According to HSE06 on r2SCAN geometries, a Ga atom (bonded to 4 O; 2.67 Å from the defect) at an O vacancy (charge +2; the missing O was bonded to 1 In, 1 Ga and 2 Zn; nearest metals Zn at 2.2 Å, In at 2.5 Å, Ga at 2.7 Å, Zn at 3.0 Å and In at 3.5 Å) in amorphous InGaZnO4 (cooled at 3 K/ps) (remark: such values missed their lab check; a learned potential made the glass; includes a lasting rearrangement of the glass) has a gallium-71 quadrupolar coupling C_Q of -27.5 MHz.